Computed values

crystal & space group & method & remark & conduction-band effective mass [m₀] \\
\hline
Cu1 O4 V1 Zn1 & Cmcm, no. 63 & DFT (PBEsol) & doubtful & 5.04 \\
I4 K2 Pb1 & C2/m, no. 12 & DFT (PBEsol) & - & 0.47 \\
As1 F1 Mg1 O4 Sr1 & C2/c, no. 15 & r²SCAN+D3(BJ)-ATM & - & 0.47 \\
As1 Rh4 Sb3 Se4 & R3, no. 146 & r²SCAN+SOC & - & 0.36 \\
ordered CaGe$_{0.5}$Si$_{0.5}$N$_{2}$ & I$\bar{4}$, no. 82 & r2SCAN meta-GGA & - & 0.36 \\
Ge3 S5 Se1 & R3, no. 146 & DFT-LDA & - & 0.33 \\
Cs2 F5 Rh1 & P4/mmm, no. 123 & r2SCAN meta-GGA & doubtful & 0.76 \\
ordered MgGe$_{0.5}$Si$_{0.5}$N$_{2}$ & I$\bar{4}$, no. 82 & TASK & - & 0.45 \\
Pb4Be2S3Se3 & C2/m & DFT (PBEsol) & doubtful: the gap is so narrow that the bands may be inverted & 0.21 \\
Cd2 Pb1 S1 Se2 & P$\bar{3}$m1, no. 164 & TM & - & 0.22 \\
Cd2 Hg1 Se1 Te2 & Imm2, no. 44 & r2SCAN meta-GGA & - & 0.04 \\
RbBe2F5 & C2 & DFT (PBEsol) & - & 0.59 \\
RbKCsTiOF5 & Imm2 & DFT (PBEsol) & doubtful & 7.01 \\
SrCdSn2O6 & R3 & DFT (PBEsol) & - & 0.22 \\
Zn4SeTe3 & R3m & TASK & - & 0.19 \\
ordered AlTa$_{0.5}$Nb$_{0.5}$O$_{4}$ & Immm, no. 71 & SG4 & - & 0.87 \\